molybdenum trioxide, 2D sheet, isotropic in-plane strain of +0.8% by TPSS → CBM depth below vacuum 6.51 eV
iron cobalt nickel silicide (Fe2Co6NiSi3) (I4/mmm) by MACE-MPA-0 (machine-learned potential) → bulk modulus K 233 GPa
cesium potassium bromide (CsKBr2) (P-3m1), ε_biax = +0.75% in the (0001) plane by DFT-PBEsol (remark: without LO-TO splitting) → highest-frequency Γ mode without LO–TO splitting 122 cm-1
GeTe3S (Cm) by DFT (LDA) → enthalpy of formation 0.02 eV per atom